Computed values

low-density non-crystalline InGaZnO4 (mass density 5.53 g/cm³), O atom (neighbours Ga at 1.81 Å (which has 4 O), Zn at 1.95 Å (4 O), In at 2.12 Å (4 O); 4.93 Å from the defect) at an O vacancy holding one H (charge 0; as H on metal; the missing O was bonded to 1 In, 1 Ga and 1 Zn; nearest metals Zn at 1.8 Å, In at 2.4 Å, Ga at 2.8 Å, In at 3.2 Å and Zn at 3.4 Å); LAK on r²SCAN geometries (remark: not checked against measurements; a learned potential made the glass; it may ionize in a larger cell; this form is never the stable one in HSE06); isotropic ¹⁷O hyperfine coupling: -97.0 MHz; principal ¹⁷O hyperfine value (smallest in size): -84.0 MHz; principal ¹⁷O hyperfine value (middle in size): -84.0 MHz; principal ¹⁷O hyperfine value (largest in size): -124 MHz
gaseous AlF3⁻, doublet, anion of: aluminium trifluoride; ωB97X-D3(BJ); Hirshfeld charge on the Al atom: 0.17 e; Hirshfeld charge on each F atom: -0.39 e; Hirshfeld spin population on the Al atom: 0.86; Hirshfeld spin population on each F atom: 0.05
amorphous 1:3:2 indium-gallium-zinc oxide, O atom (bonded to 1 In and 2 Ga; 2.63 Å from the defect) at an O vacancy (charge 0; the missing O was bonded to 1 In and 2 Ga; nearest metals Ga at 1.5 Å, Ga at 1.6 Å, In at 2.7 Å, Zn at 3.3 Å and In at 3.5 Å); r2SCAN (remark: such values missed their lab check; a learned potential made the glass); quadrupole coupling C_Q of ¹⁷O: 5.05 MHz; field-gradient asymmetry η: 0.31
zincblende zinc selenide (F-43m), Sn_Zn center, 1×10²⁰ cm⁻³ of defects in the +2 charge state, neglecting phonon-carrier scattering; HSE06 (partly with r²SCAN force constants) + T-matrix and Boltzmann transport (remark: the same calculation in r2SCAN missed its lab check on dopants that give free carriers; the defect's scattering is probably a little low; the change in the bonds probably reaches beyond the atoms calculated); mean phonon-defect scattering rate (0.5 THz): 0.039 ns⁻¹; mean phonon-defect scattering rate (1 THz): 0.81 ns⁻¹; mean phonon-defect scattering rate (1.5 THz): 8.4 ns⁻¹; mean phonon-defect scattering rate (2 THz): 62 ns⁻¹; mean phonon-defect scattering rate (3 THz): 32 ns⁻¹